DFT results

* Ru-Ni compound Ru4Ni (Immm, no. 71), (001) face, 19.6 Å thick film: r2SCAN+rVV10 D(E) averaged from about 0.2 eV below to about 0.2 eV above EF 0.971 states/eV per atom
* rock-salt InAs (Fm-3m), Ge substituting for As, 1 in 16: OFR2 (remark: doubtful: it includes the strain energy of another functional's geometry) substitutional energy 0.70 eV
* MgGa2SiN4 (I-42m, no. 121): RS-DDH calculated maximum gap around the Fermi energy 4.598 eV, calculated HOMO-LUMO energy gap ΔEHL 4.598 eV
* Mo-Pt compound MoPt2 (Immm, no. 71), (001) face, 8.3 Å thick film: PET-OMat-S (machine-learned potential) γ_surf 2.11 J m-2
* magnesium rhenium carbide (Mg7ReC12) (Cm, no. 8), two solute atoms far from each other: DFT (PBEsol) (remark: doubtful) net magnetic moment of the simulation cell (spin only) 0.432 μ_B, maximum local spin moment 0.104 μ_B, pair binding energy (negative = bound) -2.128 eV
* CaMg3Nb2N6 (P1): DFT (PBEsol) mh* (harmonic average over directions) 0.661 mₑ, polycrystalline shear modulus in the Voigt-Reuss-Hill approximation 61.92 GPa, Young's modulus (Voigt–Reuss–Hill average) 162.3 GPa, highest Γ-point phonon frequency of the simulation cell 795.5 cm^-1, formation energy referenced to the C2/c phases of Ca2NbN3 and Mg2NbN3 30.05 meV per atom, VRH Poisson's ratio 0.310
* NbW5Mo2 (I4/mmm), neutral Nb-on-Mo antisite, 32-atom cell: SG4 D(E) averaged from about 0.4 eV below to about 0.4 eV above EF 0.441 states/eV per atom
* TlAsSe3 (P21), (100) surface, 19.1 Å film: r2SCAN meta-GGA CBM depth below vacuum 3.81 eV
* Nb-W-Co compound NbWCo6 (Pmm2, no. 25): HSE06 hybrid DFT total magnetic moment per atom 0.85 μB/atom
* Au2GeSb (Pmmn, no. 59): MGGAC D(E) averaged from about 0.2 eV below to about 0.2 eV above EF 0.387 states/eV per atom
* CaRh2Al2 (P4/nmm): PBEsol+DMFT maximum dynamically screened moment of a d shell in the paramagnetic state 0.040 μ_B, max. d-shell μ_inst 1.064 μ_B, QP mass enhancement 1.037
* tantalum niobium nitride (TaNbN2) (Imm2, no. 44): DFT (PBEsol) B0 350 GPa
* La-Cu-Ga compound La2Cu3Ga (Fmmm, no. 69): DFT-LDA D(E) averaged from about 0.4 eV below to about 0.4 eV above EF 0.846 states/eV per atom
* Mn-Pt-Ni compound Mn2Pt3Ni5 (P4/mmm, no. 123), nickel-site palladium (site 2 of 3), dopant: Pd, 10%: MS-B86bl D(E) averaged from about 0.4 eV below to about 0.4 eV above EF 0.909 states/eV per atom, DOS spin polarization near EF -20.95 %, net magnetic moment of the simulation cell (spin only) 23.82 μ_B, maximum local spin moment 3.691 μ_B
* KCuTe (P-6m2): SevenNet-l3i5 (machine-learned potential) elastic constant C44 7.90 GPa, VRH Poisson's ratio 0.284, polycrystalline longitudinal sound velocity 3.275 km/s, transverse wave speed cT in a polycrystalline solid 1.799 km/s, θD^el 192.6 K
* C14 Laves phase ScTc2(10-10) surface, 13.5 Å thick film: DFT-LDA D(E) averaged from about 0.2 eV below to about 0.2 eV above EF 1.006 states/eV per atom
* Ca-Pd-Ga compound Ca2Pd3Ga (R-3m, no. 166): DFT-LDA D(E) averaged from about 0.4 eV below to about 0.4 eV above EF 0.388 states/eV per atom
* lanthanum yttrium selenide (LaY4Se5) (R-3m, no. 166), neutral hydrogen interstitial, 30-atom cell, chemical potentials of the pure elements: BLYP (remark: doubtful: it includes the strain energy of another functional's geometry) formation enthalpy 0.04 eV
* Mg3BN3 (P63/m): r2SCAN+D4 mh* (harmonic average over directions) 1.887 mₑ
* Mg-Y compound Mg5Y (R32, no. 155), neutral carbon interstitial, 24-atom host supercell: optB88-vdW D(E) averaged from about 0.4 eV below to about 0.4 eV above EF 0.591 states/eV per atom
* Cr8B3C (P422, no. 89): SevenNet-l3i5 (machine-learned potential) transverse wave speed cT in a polycrystalline solid 4.279 km/s, θD^el 676.6 K
* Sb6S4Se2Te3, neutral antimony-on-sulfur antisite (site 3 of 4) in a sheet, 30-atom cell, chemical potentials of the pure elements: DFT-LDA (remark: doubtful: it includes the strain energy of another functional's geometry) formation enthalpy 1.12 eV
* Ca-Pt-Al compound CaPt3Al2 (P6/mmm, no. 191), calcium-site scandium, dopant: Sc, 25%: DFT (PBEsol) (remark: doubtful) D(E) averaged from about 0.4 eV below to about 0.4 eV above EF 0.329 states/eV per atom
* SnGe5Si5C (Cm): PET-OMat-S (machine-learned potential) ΔHf 0.26 eV atom⁻¹
* AlB2-type scandium diboride(10-11) surface (P6/mmm, no. 191), 17.1 Å thick film: r2SCAN meta-GGA D(E) averaged from about 0.2 eV below to about 0.2 eV above EF 0.286 states/eV per atom
* zirconium titanium nitride (Zr3Ti3N) (P1, no. 1): BEEF-vdW D(E) averaged from about 0.4 eV below to about 0.4 eV above EF 1.130 states/eV per atom, formation energy referenced to the P-31m phases of Zr6N and Ti6N 40.58 meV per atom
* CZTS (Cu2ZnSnS4) (I-42m, no. 121), copper-site bismuth, 1 in every 10 substituted: HLE16 calculated maximum gap around the Fermi energy 0.558 eV, calculated HOMO-LUMO energy gap ΔEHL 0.000 eV
* Sc-Zr-Ru-Co compound ScZrRuCo (F-43m, no. 216), cobalt-site nickel, 1 in every 8 substituted: HSE06 hybrid DFT D(E) averaged from about 0.4 eV below to about 0.4 eV above EF 0.350 states/eV per atom, DOS spin polarization near EF 9.45 %, net magnetic moment of the simulation cell (spin only) 4.588 μ_B, maximum local spin moment 1.627 μ_B
* MgPt7Ge2Bi2 (Fmmm, no. 69): DFT (PBEsol) D(E) averaged from about 0.4 eV below to about 0.4 eV above EF 0.546 states/eV per atom
* GeSiO4 (P-421m, no. 113): HSE06@PBE calculated VBM–CBM gap 5.10 eV
* La3MnFeSb3O14 (R-3m, no. 166): HSE06 hybrid DFT maximum local spin moment 4.583 μ_B
* 1T-vanadium disulfide, vanadium-site antimony, 1 in every 9 substituted: HISS net magnetic moment of the simulation cell (spin only) 9 μ_B, maximum local spin moment 1.622 μ_B